PBEsol predicts that Si: silicon with 1 In and 2 Si added, in charge state +2, structure dcfeae has an E_rel (start = 0) of -0.41 eV.
r2SCAN meta-GGA predicts that SiO2: α-quartz with 1 C and 3 N added, and 2 O removed, structure a0afcb has an E_rel (start = 0) of -0.42 eV.
PBEsol gives HfO2: polar orthorhombic HfO2 with 1 N added and 3 O removed, in charge state −1, structure 12aa43 an E_rel (start = 0) of -0.47 eV.
PBEsol predicts that SiC: 4H-SiC with 2 C added, structure 8e007b has an E_rel (start = 0) of -0.20 eV.
r2SCAN meta-GGA predicts that Al2O3: α-Al2O3 with 1 C and 2 H added, structure 656609 has an E_rel (start = 0) of -7.60 eV.